r2SCAN predicts that CdZn5O6 [C222, #21] has a wavenumber of the lowest-lying optical phonon at the Brillouin zone centre (negative if imaginary) of 86.33 cm⁻¹, a direction-averaged lattice contribution to the thermal conductivity at 300 K of 16.60 W/m-K and an average κL at 300 K (isotopically pure) of 17.66 W/m-K.
PBEsol predicts that In4P2AsSb [I-42m, #121] has a wavenumber of the lowest-lying optical phonon at the Brillouin zone centre (negative if imaginary) of 51.20 cm⁻¹, a direction-averaged lattice contribution to the thermal conductivity at 300 K of 14.10 W/m-K, a κL perpendicular to c at 300 K of 14.70 W/m-K, a c-axis lattice thermal conductivity at 300 K of 12.89 W/m-K and an average κL at 300 K (isotopically pure) of 14.15 W/m-K.
r2SCAN gives Cs2K2ZnP2 [R-3m] (+1.5% biaxial strain in the (11-20) plane) a wavenumber of the lowest-lying optical phonon at the Brillouin zone centre (negative if imaginary) of 39.95 cm⁻¹, an orientationally averaged electronic relative permittivity εr,∞ of 4.452 and a static refractive index n(0) averaged over directions of 2.110.
PBEsol predicts that LiIn2SbTe2 [I-4m2, #119] has a wavenumber of the lowest-lying optical phonon at the Brillouin zone centre (negative if imaginary) of 35.33 cm⁻¹.
HSE06 predicts that Y2OSeF2 [R-3m, #166] has a wavenumber of the lowest-lying optical phonon at the Brillouin zone centre (negative if imaginary) of 69.46 cm⁻¹.
HISS gives chalcopyrite ZnSiN2 (+2% biaxial strain in the (110) plane) a wavenumber of the lowest-lying optical phonon at the Brillouin zone centre (negative if imaginary) of 186.6 cm⁻¹.
HSE06 gives ReMoB2 [Amm2, #38] (on the lattice of ReCrB2) a wavenumber of the lowest-lying optical phonon at the Brillouin zone centre (negative if imaginary) of 197.3 cm⁻¹.
PBEsol predicts that MnTiF6 [Fm-3m, #225] (+2% uniaxial strain along [111], other dimensions held) has a wavenumber of the lowest-lying optical phonon at the Brillouin zone centre (negative if imaginary) of 34.74 cm⁻¹.
r2SCAN predicts that Sr2ZrFeO6 [Fm-3m, #225] has a wavenumber of the lowest-lying optical phonon at the Brillouin zone centre (negative if imaginary) of -109.3 cm⁻¹.
PBEsol gives SrNiF6 [R-3m] (at 16 GPa) a wavenumber of the lowest-lying optical phonon at the Brillouin zone centre (negative if imaginary) of -114.7 cm⁻¹.
SevenNet-0 (machine-learned potential) predicts that ZrIrNiSi2 [I-4m2, #119] has a wavenumber of the lowest-lying optical phonon at the Brillouin zone centre (negative if imaginary) of 100.4 cm⁻¹.
r2SCAN gives BaZrAsPO8 [Cm, #8] (-1.6% biaxial strain in the (001) plane) a wavenumber of the lowest-lying optical phonon at the Brillouin zone centre (negative if imaginary) of -36.71 cm⁻¹, an orientationally averaged electronic relative permittivity εr,∞ of 3.018 and a static refractive index n(0) averaged over directions of 1.737.
BLYP predicts that Rb2Mg2PSb [P4mm, #99] has a wavenumber of the lowest-lying optical phonon at the Brillouin zone centre (negative if imaginary) of 55.49 cm⁻¹.
PBEsol gives In2Al3As3P2 [Imm2, #44] (at 4 GPa) a wavenumber of the lowest-lying optical phonon at the Brillouin zone centre (negative if imaginary) of 47.33 cm⁻¹.
MEAM (force field) predicts that V5Ni [P2/m, #10] (+1% biaxial strain in the (001) plane) has a wavenumber of the lowest-lying optical phonon at the Brillouin zone centre (negative if imaginary) of 115.0 cm⁻¹.
PET-OMat-S (machine-learned potential) gives AgPdGa [P-6m2] (on the lattice of MgPdGa) a wavenumber of the lowest-lying optical phonon at the Brillouin zone centre (negative if imaginary) of -31.99 cm⁻¹.
HSE06+D3(BJ) gives TiPtS2Se2 [P-3m1, #164] a wavenumber of the lowest-lying optical phonon at the Brillouin zone centre (negative if imaginary) of 42.94 cm⁻¹.
r2SCAN+D3(BJ) gives γ-GaSe (+4.5% shear strain between [11-20] and [1-100]) a wavenumber of the lowest-lying optical phonon at the Brillouin zone centre (negative if imaginary) of 58.62 cm⁻¹.
SevenNet-l3i5 (machine-learned potential) predicts that GaAl3Sb3As [Pmm2, #25] (-1.5% biaxial strain in the (100) plane) has a wavenumber of the lowest-lying optical phonon at the Brillouin zone centre (negative if imaginary) of 56.00 cm⁻¹.
HISS gives Si2CN4 [Aea2, #41] (+2.4% uniaxial strain along [100], other dimensions held) a wavenumber of the lowest-lying optical phonon at the Brillouin zone centre (negative if imaginary) of 125.8 cm⁻¹.
HSE06 predicts that PtAg5 [Cmmm, #65] has a wavenumber of the lowest-lying optical phonon at the Brillouin zone centre (negative if imaginary) of 94.52 cm⁻¹.
PBEsol predicts that CaAuAs [P-6m2, #187] (+4.5% uniaxial strain along [1-100]) has a wavenumber of the lowest-lying optical phonon at the Brillouin zone centre (negative if imaginary) of 29.66 cm⁻¹.
PET-OMAD-S+D3(BJ) (machine-learned potential) gives CdI2-type SiS2 (+0.75% uniaxial strain along [11-20]) a wavenumber of the lowest-lying optical phonon at the Brillouin zone centre (negative if imaginary) of 252.7 cm⁻¹.
PBEsol gives LiZn2GaS4 [I-42m] a wavenumber of the lowest-lying optical phonon at the Brillouin zone centre (negative if imaginary) of 98.38 cm⁻¹, an orientationally averaged electronic relative permittivity εr,∞ of 5.572, a static refractive index n(0) averaged over directions of 2.360 and an extraordinary minus ordinary refractive index of 0.029.